Calculated properties

Q: What does rev-vdW-DF2 give for the band of the antisymmetric C-H stretch of CH3 bonded to N (the lower in wavenumber of 2 such; one mode per cell) at the reacting site after the step SiMe3(NMe2) → SiMe3* + NMe2* on bare InP(110) surface with no adsorbates (1.5 nm² cell) (remark: the product may have lower forms)?
A: The mean internuclear distance r of the bonds taking part in the stretch is 1.114 angstrom.

Task: estimate the ωB97M-V/SMD//B3LYP-D4 result for the aqueous cleavage of the Hf-O bond of HfF3-OSi(OH)3 (a cluster model of a silicate of Hf) by HCl (3 further explicit waters, etchant at 1 mol/L, its parts already together, a path on which the metal first binds the new group) (remark: this method missed its lab check; the metal has fewer neighbors than in many solids, so may react far more easily than its film; the metal may hold too few waters; ωB97M-V's barriers on metals are below measured ones; forms with a further bridge, which can be much lower, were left out).
Answer: electronic part (gas phase) of the Gibbs activation barrier at 25 °C 81.3 kJ/mol, continuum solvation contribution to the Gibbs energy of activation at 25 °C -49.2 kJ/mol, ZPE contribution to ΔG‡ at 25 °C 2.3 kJ/mol, thermal enthalpy term ΔH‡_therm of the Gibbs energy of activation at 25 °C -3.2 kJ/mol and ΔG‡ − ΔH‡ at 25 °C (entropic term, −TΔS‡) 7.8 kJ/mol

Task: estimate the r2SCAN result for a Si vacancy with added 2 H near the interface of HfO2 on Si(001) (3.1 Å into the Si from interface 1, the upper (001) face of Si against HfO2) (remark: one site in one model; shallow levels aren't counted).
Answer: equilibrium charge state for any Fermi level position in the Si gap 0.00 e

Task: estimate the LAK on r²SCAN geometries result for a Zn atom (bonded to 3 O; to 4 O without the defect; 1.71 Å from the defect) at an O vacancy holding one H (charge -1; as H on metal; the missing O was bonded to 1 In, 2 Ga and 1 Zn; nearest metals Ga at 1.5 Å, Zn at 1.7 Å, In at 2.4 Å, Ga at 2.5 Å and Ga at 2.9 Å) in amorphous InGaZnO4 (remark: such values missed their lab check; a learned potential made the glass; it may ionize in a larger cell; metals trap two of the electrons, and in HSE06 such forms are almost never as stable as charge +1).
Answer: ⁶⁷Zn NMR quadrupolar coupling parameter C_Q 21.0 MHz

Task: estimate the rev-vdW-DF2 result for inward diffusion of O at the TiN(100) surface (the most weakly bound atom of an adsorbed layer of 5.6 O atoms/nm² (4 per cell), with the others left on the surface, from its most stable site on the surface to that up to 2.15 Å deep) (remark: not checked against measurements; metastable, as a structure with a displaced host atom lies lower; a lower route may have been missed).
Answer: energy barrier for the entire pathway, neglecting zero-point vibrational energy 2.70 eV, change in the energy barrier on including zero-point energy 0 eV and prefactor of the rate constant at 300 °C 1.8e+12 s⁻¹

Task: estimate the ωB97M-V/SMD//B3LYP-D4 result for the intermediate in the aqueous oxidation of the Si-Ge bond of SiH(GeH3)2-GeH3 (a cluster model of SiGe) by H2O2 with HF (3 further explicit waters, etchant at 1 mol/L, its parts already together, multistep oxidation; at this point: adduct).
Answer: Si-Ge WBO (bond to leaving group) 0.90, intrinsic atomic orbital partial charge on the central silicon atom 0.50 e, leaving Ge atom charge (IAO) 0.19 e and Wiberg bond order of the new Si–O bond 0.41

Q: What does optB88-vdW//rev-vdW-DF2 give for the reaction N(CH3)2* → CH3N* + CH3* on Al-terminated D023-ZrAl3(110) (remark: not checked against measurements)?
A: The reaction energy at infinite separation of the adsorbed species is -0.21 eV.

Task: estimate the HSE06 on r²SCAN geometries result for an O atom (bonded to 1 In and 2 Ga; to 2 In and 2 Ga without the defect; 2.47 Å from the defect) at interstitial H (charge +1; as a hydroxyl; nearest metals Ga at 2.5 Å, In at 2.9 Å, In at 2.9 Å, Ga at 3.0 Å and Ga at 3.2 Å) in amorphous oxide of In and Ga in the atomic ratio 1:2 (remark: such values missed their lab check; a learned potential made the glass; the structure isn't a minimum in HSE06).
Answer: C_Q(¹⁷O) 4.05 MHz

Task: estimate the r2SCAN result for an O atom (bonded to 5 Zn; to 4 Zn without the defect; 2.93 Å from the defect) at an O vacancy holding one H (charge +1; as H on metal; the missing O was bonded to 5 Zn; nearest metals Zn at 1.9 Å, Zn at 2.0 Å, Zn at 2.1 Å, Zn at 2.4 Å and Zn at 2.5 Å) in amorphous oxide of In and Zn in the atomic ratio 1:2 (remark: such values missed their lab check; a learned potential made the glass).
Answer: C_Q(¹⁷O) 2.70 MHz and quadrupolar asymmetry 0.73

Q: What does PBEsol on r²SCAN geometries give for Os on Ta's site in Ta4N3 (I4/mmm) (vacancy-ordered rock-salt structure, the lowest of the inequivalent sites) (remark: not checked against measurements)?
A: The heat of solution of osmium (references: bulk Os and bulk Ta) is 3.12 eV.

Task: estimate the binary-encounter-Bethe (BEB) theory on G0W0 levels//ωB97X-D3(BJ) result for gaseous BCl(OtBu) (name: (tert-butoxo)chloroboron) (remark: this method missed its lab check).
Answer: maximum total electron-impact ionization cross section 18.0 Å²

Task: estimate the r2SCAN result for Pd diffusion along the coincidence interface of Cu(111) with β-Si3N4(0001) (matched at 9:1 surface cells, rotated by 0°, Si3N4 strained by -0.3% and -0.3%) (remark: this method missed its lab check; an idealized interface; may depend on the cell's width).
Answer: activation energy in the easiest direction minus the bulk value -0.19 eV and effective boundary activation energy with segregation, Qgb + E_seg, minus the bulk activation energy (lowest-Q direction) -0.33 eV

Q: What does DD-RSH-CAM give for Cr in an interstitial position in cubic strontium titanate (Pm-3m)?
A: The minimum Cr–O interatomic distance in charge state 0 is 1.95 angstrom.

Task: estimate the ωB97M-V//ωB97X-D3(BJ) result for the gas-phase dissociative ionization e⁻ + CoCp(C2Me2)(CO) → CoCp(CO) + MeC≡CMe⁺ + 2 e⁻ (C2Me2: 2-butyne) (remark: not checked against measurements; the double hybrid and the other functionals disagree).
Answer: 0 K thermochemical threshold energy 9.94 eV

Q: What does r²SCAN+rVV10 give for a shorted capacitor of wurtzite Al0.75Y0.25N (0001) between Mo(110) electrodes (8 cation planes thick, ordered alloy with zigzag chains of the rarer cation, bcc Mo strained to fit the film, single domain, at the interface that the polarization points toward) (remark: not checked against measurements; the electrode is strained by up to 5.1%; an interface reacted; the film reconstructed here)?
A: The 2D density of Y(film)···Mo(electrode) close contacts is 13.4 per nm², the shortest Y(film)–Mo(electrode) distance is 2.91 angstrom and the average Y(film)–Mo(electrode) contact distance is 3.50 angstrom.

Task: estimate the LC-ωPBE-D3(BJ)/SMD//B3LYP-D4 result for the wet-etch step in which HF in water breaks the V-O bond of the V2O5 cluster model VO(OH)2-OVO(OH)2 (3 further explicit waters, etchant at 1 mol/L, a path on which the metal first binds the new group) (remark: this method missed its lab check; includes the metal's uptake of water; the metal may hold too few waters; forms with a further bridge, which can be much lower, were left out).
Answer: ΔG of the reactant complex vs. separated reactants (25 °C) 28.2 kJ/mol, ΔG of the first intermediate (bond unbroken, new non-aqua ligand on the metal) vs. separated reactants at 25 °C -0.9 kJ/mol, ΔG(separated reactants → TS2) at 25 °C (H transfer) 35.6 kJ/mol, relative free energy of the bond-intact second intermediate bearing a new non-aqua ligand on the metal (25 °C, sum of isolated reactants set to zero) 18.8 kJ/mol and ΔG‡ for V-O bond cleavage via TS3 measured from the separated reactants at 25 °C 43.1 kJ/mol

Q: What does PBEsol on HSE06 geometries give for substitutional Ir on the Sn site in tetragonal rutile tin dioxide (charge +1, spin 1, about D2h symmetry, nucleus: Sn with 6 O at 2.06 to 2.08 Å, 5.87 Å from the atom with the most spin, mean of 4 alike)?
A: The ∫(ρ↑ − ρ↓) dV over the atom's Voronoi cell is 0.000 electrons.

Q: What does HSE06 give for interstitial H near the interface of ZrO2/SiO2 on Si(001) (0.7 Å into the amorphous SiO2 from interface 2, the first interface of SiO2 with ZrO2, bonded to 1 O at charge +1, bonded to 2 Zr at charge -1) (remark: one site in one model; shallow levels aren't counted; its depth differs with its charge)?
A: The equilibrium charge state at EF = E_VBM of Si is 1 e and the defect charge state with the Fermi level at the Si conduction band edge is -1 e.

Q: What does DD-r²SCAN give for Mg on Ga's site next to Mn on Ga's site in wurtzite GaN (P63mc) (in its lowest form at each charge) (remark: not checked against measurements)?
A: The lowest principal value of the force dipole tensor at defect charge q = 0 (positive when it dilates the crystal) is -0.6 eV, the second-largest principal component of the elastic dipole tensor for charge state 0 (positive if the defect expands the lattice) is 1.9 eV and the P1 in the 0 charge state (elastic dipole principal values ordered P1 ≥ P2 ≥ P3, positive for dilatation of the crystal) is 7.9 eV.

Q: What does r²SCAN+rVV10 give for BaTiO3 in the perovskite structure with 1 La and 1 N substituting for Ba and O, respectively, per 8 f.u. (lowest arrangement found, stress-free, space group Cm) (remark: not checked against measurements)?
A: The O character of the VBM is 0.47, the N character of the VBM is 0.39, the Ti character of the VBM is 0.10, the Ti contribution to the conduction band minimum is 0.92 and the O contribution to the conduction band minimum is 0.06.

Q: What does r2SCAN give for a freestanding 1.75 nm thick membrane with (100) surface orientation, made of cubic cobalt monosilicide (CoSi) (P213) (32 atomic layers, both faces Co/Si-terminated and cut 0.87 Å above the next Co/Si layer, with 5.2 O atoms/nm² adsorbed in an ordered layer on the top face, 300 K, current along the more conductive in-plane <100> axis, by projection on atomic spheres) (remark: magnetic here, unlike the bulk, perhaps spuriously)?
A: The layer-resolved ballistic conductance fraction (layer 30 from the top, Si plane) is 1.6 %, the layer-resolved ballistic conductance fraction (layer 31 from the top, Si plane) is 1.5 % and the layer-resolved ballistic conductance fraction (layer 32 from the top, Co plane) is 7.5 %.

Q: What does PBEsol on HSE06 geometries give for Ca on Y's site next to Ge on Y's site in cubic Y2O3 (Ia-3) (charge +1, spin 1/2, on the Y site with 6 O at a mean 2.28 Å and the Y site with 6 O at a mean 2.28 Å, about C1 symmetry)?
A: The spin population summed over all Ca atoms is 0.00 electrons, the spin population summed over all Ge atoms is 0.00 electrons, the spin population summed over all O atoms is 1.03 electrons and the spin population summed over all Y atoms is -0.02 electrons.

Q: What does DD-RSH-CAM give for substitutional Au on the Y site in YAG (YAG)?
A: The lowest stable charge state is -2 e.

Q: What does r2SCAN give for Mn diffusion along the coincident-site Cu(111)/TaN(0001) heterointerface (Ta-terminated, WC-type TaN) (matched at 4:3 surface cells, rotated by 30°, TaN strained by -0.6% and -0.6%) (remark: this method missed its lab check; an idealized interface)?
A: The energy of substitutional Mn above the most favourable Mn configuration there is 0.00 eV and the relative stability of the Mn_Cu–V_Cu pair (energy above the most stable Mn state there) is 0.44 eV.